DFT results

Task: estimate the DFT-HSE06 result for an interstitial ruthenium atom in rhombohedral molybdenum(IV) sulfide.
Answer: nearest-neighbour Ru–S distance, charge state +2 2.36 Å, nearest-neighbour Ru–S distance, charge state +1 2.32 Å, nearest-neighbour Ru–S distance, charge state 0 2.29 Å, nearest-neighbour Ru–S distance, charge state -1 2.17 Å and nearest-neighbour Ru–S distance, charge state -2 2.18 Å